Computed values

r2SCAN meta-GGA run on Y2Co3Al9 [Cmcm] finished: total magnetic moment per atom = 0.00 μB per atom
r2SCAN meta-GGA run on Ho2Pt2Cd3 intermetallic [Cmmm, #65] finished: ρ = 11.34 g cm⁻³, decomposition energy ΔE_d (compound minus competing phases) = 40 meV per atom, density of states at the Fermi level = 0.42 per eV per atom
r2SCAN+rVV10 run on gadolinium platinum silicide GdPt2Si2 [P4/nmm, #129] finished: formation energy from the elements = -1.15 eV per atom
r2SCAN meta-GGA run on MgCo2O4 [Fd-3m], (311) surface, no spin (remark: may be polar) finished: γ_surf = 2.30 J m⁻²
HSE06 hybrid DFT run on rubidium hexafluoronickelate(IV) [Fm-3m, #225] finished: theoretical energy gap = 4.68 eV
r2SCAN+rVV10 run on Sr3ZnGa intermetallic [Cmcm, #63] finished: ρ = 3.95 g cm⁻³, decomposition energy ΔE_d (compound minus competing phases) = 23 meV per atom, E_coh per atom = 2.37 eV per atom, density of states at the Fermi level = 0.63 per eV per atom
r2SCAN+U run on NaCrGe2O6 [C2/c] (remark: without scattering by spins) finished: r2SCAN+U phonon thermal conductivity in the a direction at 300 K from Boltzmann transport theory = 3.71 W/(m K), lattice contribution to the thermal conductivity along b at 300 K (Peierls–Boltzmann equation, r2SCAN with a Hubbard U correction) = 3.99 W/(m K), c-axis lattice thermal conductivity at 300 K from the Boltzmann transport equation with r2SCAN+U = 5.63 W/(m K), largest principal value of the r2SCAN+U BTE lattice thermal conductivity tensor at 300 K = 5.69 W/(m K), κ_l,avg (300 K, isotopically pure, BTE, r²SCAN+U) = 4.47 W/(m K)
r2SCAN+rVV10 run on kyawthuite (bismuth antimonate) [C2/c, #15] finished: ρ = 8.48 g cm⁻³, decomposition energy ΔE_d (compound minus competing phases) = -81 meV per atom, E_coh per atom = 4.38 eV per atom
r2SCAN meta-GGA run on Zn2SnGeN4 [Pmn21] finished: κ_lat along the a axis at 300 K from the phonon Boltzmann equation in r2SCAN = 47.48 W/(m K), lattice contribution to the thermal conductivity along b at 300 K (Boltzmann transport, r2SCAN meta-GGA) = 39.21 W/(m K), c-axis lattice thermal conductivity at 300 K from the Boltzmann transport equation with r2SCAN = 47.36 W/(m K), phonon mean free path at 50% cumulative lattice thermal conductivity at 300 K (BTE, r2SCAN) = 384.6 nm, isotope-pure κ_ph at T = 300 K, averaged over directions (BTE, r2SCAN) = 48.19 W/(m K), τ_4ph⁻¹/τ_tot⁻¹ for heat-carrying modes (r2SCAN-BTE, T = 300 K) = 3.4 %
phonons at Γ and the response to a field (r2SCAN+rVV10) run on cadmium aluminum bismuth telluride CdAlBiTe [Pca21, #29], temperature: 300, bands: hse06, carriers: electrons, doping: 19 finished: total (electronic + ionic) dielectric constant passed to AMSET = 13.0, effective POP energy = 21 meV
r2SCAN meta-GGA run on MnRu intermetallic [Pm-3m, #221] finished: total magnetic moment per atom = 1.57 μB per atom
HSE06 hybrid DFT run on BaSi2O5 [Cmce] finished: theoretical E_g^dir = 5.90 eV, theoretical band-gap energy (incl. SOC) = 5.90 eV
r2SCAN meta-GGA run on samarium scandium silicide SmScSi [I4/mmm, #139] finished: ρ = 5.20 g cm⁻³, decomposition energy ΔE_d (compound minus competing phases) = -29 meV per atom, density of states at the Fermi level = 0.52 per eV per atom
B3LYP, of the electrons alone, at long wavelengths run on CuAu-type In0.5Ga0.5P finished: optical anisotropy Δn = 0.013, RI = 3.095
r2SCAN meta-GGA run on scandium(III) tellurite [P21/c, #14] finished: formation energy from the elements = -2.08 eV per atom
r2SCAN meta-GGA run on Ruddlesden–Popper Ti2Sr3O7 [I4/mmm, #139] finished: LTC in the direction of easiest heat flow at 300 K from the phonon Boltzmann equation at the r2SCAN level = 5.68 W/(m K)
r2SCAN meta-GGA run on yttrium gallium oxide Y5Ga2O2 [Imma, #74], (011) surface finished: workfunction = 3.11 eV
r2SCAN meta-GGA run on LiTiPd6 intermetallic [P4/mmm, #123], (100) surface finished: γ_surf = 1.46 J m⁻²
r2SCAN meta-GGA run on La3Ir [Pnma] finished: total magnetic moment per atom = 0.16 μB per atom
HSEsol run on magnesium thioindate [P4122, #91] finished: theoretical E_g^dir = 2.25 eV, ρ = 4.20 g cm⁻³, decomposition energy ΔE_d (compound minus competing phases) = -7 meV per atom [expt.: MgIn2S4 (spinel, Fd-3m): density = 4.132 g/cm³ (X-ray density)]
B3LYP run on BeMgGe2P4 [I-4, #82] finished: static dielectric constant ε_0 = 10.5
GGA-PBEsol run on lanthanum cobalt antimonide LaCoSb2 [P4/nmm, #129] finished: theoretical energy gap = 0.00 eV
GGA-PBEsol run on scandium iridium boride ScIr3B2 [P6/mmm, #191] finished: B_0 = 276 GPa
r2SCAN meta-GGA run on iron aluminum oxide FeAlO3 [R-3, #148] finished: phonon mean free path at 50% cumulative lattice thermal conductivity at 300 K (BTE, r2SCAN) = 50.5 nm, τ_4ph⁻¹/τ_tot⁻¹ for heat-carrying modes (r2SCAN-BTE, T = 300 K) = 4.5 %